Simulation summary

formula	space group	system	theory	volume per atom [Å3/atom]
ZrTaSiGe$_{3}$	#25	superlattice, 1/1 stacking	PBEsol	16